Calculated properties

Crystal  Symmetry  Functional  Result
Pb5Se5S  C2/m  DFT (r2SCAN)  crystal density 7.477 g/cm³; average nearest-neighbor distance 2.942 Å; a-axis length 13.45 Å; b-axis length 6.005 Å; unit-cell edge length c 8.500 Å; lattice parameter β (conventional cell) 108.9 degrees
TiTa5Ni2  P-4m2  DFT (r2SCAN)  crystal density 13.90 g/cm³; average nearest-neighbor distance 2.583 Å; a-axis length 5.059 Å; unit-cell edge length c 4.992 Å; mean bond length at the Ni site for 12-fold coordination 2.816 Å
ScAlGeSe  I-4m2  DFT (r2SCAN)  crystal density 4.585 g/cm³; average nearest-neighbor distance 2.649 Å; a-axis length 5.502 Å; unit-cell edge length c 10.70 Å; mean bond length at the Sc site for 6-fold coordination 2.743 Å; mean bond length at the Al site for 6-fold coordination 2.709 Å
KLiNb2O6  R3  DFT (PBEsol)  crystal density 4.390 g/cm³; average nearest-neighbor distance 1.982 Å; a-axis length 5.548 Å; unit-cell edge length c 13.96 Å; mean bond length at the Li site for 6-fold coordination 2.363 Å; mean bond length at the K site for 6-fold coordination 2.691 Å
Cs2KAu3C6  C2/m  DFT (r2SCAN)  crystal density 4.822 g/cm³; average nearest-neighbor distance 1.929 Å; a-axis length 12.16 Å; b-axis length 6.581 Å; unit-cell edge length c 8.384 Å; lattice parameter β (conventional cell) 96.61 degrees
LiGaSeS  I212121  hybrid DFT (HSE06)  crystal density 3.606 g/cm³; average nearest-neighbor distance 2.362 Å; a-axis length 5.649 Å; b-axis length 5.781 Å; unit-cell edge length c 10.59 Å; mean bond length at the S site for 4-fold coordination 2.373 Å
Au12In3Sb  Fmm2  DFT (PBEsol)  crystal density 16.17 g/cm³; average nearest-neighbor distance 2.883 Å; mean bond length at the In site for 12-fold coordination 2.944 Å; mean bond length at the Sb site for 12-fold coordination 2.983 Å
Hf5ZrS2Se10  P1  HSE06+D3  crystal density 6.727 g/cm³; average nearest-neighbor distance 2.602 Å; a-axis length 6.445 Å; b-axis length 9.011 Å; unit-cell edge length c 9.017 Å; mean bond length at the Zr site for 6-fold coordination 2.660 Å
CsRb3Sr4Sb4  I4mm  hybrid DFT (HSE06)  crystal density 3.632 g/cm³; average nearest-neighbor distance 3.451 Å; a-axis length 8.045 Å; unit-cell edge length c 17.34 Å; ⟨dNN⟩ for Rb 3.704 Å; ⟨dNN⟩ for Cs 3.757 Å
PrY3Cu8P8  I4mm  DFT (PBEsol)  crystal density 6.319 g/cm³; average nearest-neighbor distance 2.440 Å; a-axis length 5.743 Å; unit-cell edge length c 18.54 Å; mean bond length at the Y site for 18-fold coordination 3.128 Å; mean bond length at the Pr site for 18-fold coordination 3.138 Å
Hg6As3PCl4  P1  HSE06+D3  crystal density 6.503 g/cm³; average nearest-neighbor distance 2.421 Å; a-axis length 6.175 Å; b-axis length 8.438 Å; unit-cell edge length c 8.855 Å; mean bond length at the As site for 3-fold coordination 2.486 Å
W4Te3S5  Pm  r2SCAN+D3(BJ)  crystal density 8.273 g/cm³; average nearest-neighbor distance 2.496 Å; a-axis length 5.940 Å; b-axis length 3.271 Å; unit-cell edge length c 13.22 Å; lattice parameter β (conventional cell) 92.94 degrees
MoCu5  P2/m  DFT (r2SCAN)  crystal density 9.303 g/cm³; average nearest-neighbor distance 2.498 Å; mean bond length at the Mo site for 12-fold coordination 2.647 Å
CuCd2AlS4  I-4  hybrid DFT (HSE06)  crystal density 4.221 g/cm³; average nearest-neighbor distance 2.345 Å; a-axis length 5.614 Å; unit-cell edge length c 11.07 Å; mean bond length at the Cd site for 4-fold coordination 2.548 Å
Ti3CoRu2Si3  Amm2  DFT (r2SCAN)  crystal density 6.571 g/cm³; average nearest-neighbor distance 2.432 Å; a-axis length 3.609 Å; b-axis length 11.02 Å; unit-cell edge length c 6.210 Å; mean bond length at the Co site for 12-fold coordination 2.667 Å
MgSbAs  Cmc21  DFT (r2SCAN)  crystal density 4.857 g/cm³; average nearest-neighbor distance 2.697 Å; a-axis length 8.380 Å; b-axis length 8.935 Å; unit-cell edge length c 12.11 Å; mean bond length at the Sb site for 7-fold coordination 3.051 Å
Mn4Rh8Al3Si  Pm-3m  DFT (PBEsol)  crystal density 9.084 g/cm³; average nearest-neighbor distance 2.559 Å; a-axis length 5.949 Å; mean bond length at the Al site for 8-fold coordination 2.588 Å; mean bond length at the Si site for 8-fold coordination 2.541 Å
AgAu3In4Sn4  P-43m  DFT (r2SCAN)  crystal density 9.186 g/cm³; average nearest-neighbor distance 2.882 Å; a-axis length 6.658 Å; mean bond length at the Ag site for 8-fold coordination 2.888 Å; mean bond length at the Au site for 8-fold coordination 2.881 Å
HfSi4Ge2C7  Cm  DFT (r2SCAN)  crystal density 5.359 g/cm³; average nearest-neighbor distance 1.913 Å; a-axis length 23.13 Å; b-axis length 3.179 Å; unit-cell edge length c 4.467 Å; lattice parameter β (conventional cell) 101.1 degrees
In4Sn4Bi3Sb  P-43m  DFT (r2SCAN)  crystal density 6.986 g/cm³; average nearest-neighbor distance 3.168 Å; a-axis length 7.368 Å; mean bond length at the Bi site for 4-fold coordination 3.214 Å; mean bond length at the Sb site for 4-fold coordination 3.122 Å
Cu3AgGe4P4S4  R3m  DFT (r2SCAN)  crystal density 4.494 g/cm³; average nearest-neighbor distance 2.234 Å; a-axis length 7.573 Å; unit-cell edge length c 18.77 Å; mean bond length at the Cu site for 4-fold coordination 2.280 Å; mean bond length at the Ag site for 4-fold coordination 2.425 Å
ZnHg3Te4  Pmn21  DFT (r2SCAN)  crystal density 7.263 g/cm³; average nearest-neighbor distance 2.723 Å; a-axis length 9.113 Å; b-axis length 7.882 Å; unit-cell edge length c 7.496 Å; mean bond length at the Zn site for 4-fold coordination 2.655 Å
Ge2SnSi2C3  P1  DFT (r2SCAN)  crystal density 5.097 g/cm³; average nearest-neighbor distance 1.893 Å; a-axis length 5.941 Å; b-axis length 5.958 Å; unit-cell edge length c 7.763 Å; mean bond length at the Si site for 2-fold coordination 1.928 Å
Ni3CN  Cmcm  DFT (PBEsol)  crystal density 7.929 g/cm³; average nearest-neighbor distance 1.970 Å; a-axis length 2.745 Å; b-axis length 9.489 Å; unit-cell edge length c 6.501 Å; mean bond length at the Ni site for 4-fold coordination 1.991 Å